reaction Ni(tmeda)Cl2* → Ni(CH3N(CH3)CH2CHN(CH3)CH3)Cl2* + H* on Al/Ni-terminated NiAl(110) precovered with 6.1 Cl per nm², 1.64 nm² cell, tmeda: tetramethylethylenediamine by harmonic transition-state theory on optB88-vdW//rev-vdW-DF2 (remark: the same calculation in rev-vdW-DF2 missed its lab check on clean surfaces' barriers; the layer rearranges into a higher form than its reference, and a lower one may exist; the search may have missed a lower arrangement of the layer; may be too fast, as any rise to the separated fragments isn't counted) → log10 of the forward rate constant in s⁻¹ (200 °C) -10.1, log10 of the forward rate constant in s⁻¹ (300 °C) -6.1, log10 of the forward rate constant in s⁻¹ (400 °C) -3.2, log10 of the reaction probability per collision from the gas (300 °C, if the layer doesn't block it) -5.9
hydrolysis of the Si–C bond in Si(OH)3-CH2SiH3 (a cluster model of SiC or SiCO) by water in aqueous solution, no further explicit waters, etchant at 1 mol/L, direct path with no adduct by ωB97M-V/C-PCM//B3LYP-D4 (remark: this method missed its lab check) → Gibbs energy barrier at 25 °C (largest rise from the reactants or any minimum reached first) 205.7 kJ/mol, log10 of the Eyring rate per bond in s⁻¹ (25 °C, in pure water) -23.2
HfCl4 adsorbed on a bare GaSb(110) slab, coverage 0.63 per nm², intact by ωB97M-V//r²SCAN+rVV10 (remark: the same calculation in r2SCAN+rVV10 missed its lab check) → adsorption energy (negative if bound) -1.17 eV
a-InGaO (In:Ga = 1:1), O atom (bonded to 3 Ga; 3.09 Å from the defect) at an O vacancy (charge 0; the missing O was bonded to 2 In and 1 Ga; nearest metals Ga at 1.7 Å, In at 1.9 Å, In at 2.0 Å, Ga at 3.7 Å and In at 3.7 Å) by LAK on r²SCAN geometries (remark: such values missed their lab check; a learned potential made the glass; the structure isn't a minimum in HSE06) → quadrupole coupling C_Q of ¹⁷O 6.01 MHz